- Mo2C (space group Pbcn), ζ-Fe2N-type structure, axes a < c < b, in shear on (010) along [100], other stresses relaxed: DFT-PBEsol (remark: not checked against measurements; in r2SCAN an instability sets in before the peak) γ_eng at τ_peak 24.5 %
- LiF (space group Fm-3m), in shear on (001) along [110], other stresses relaxed: DFT-r2SCAN (remark: not checked against measurements) γ_eng at τ_peak 23.3 %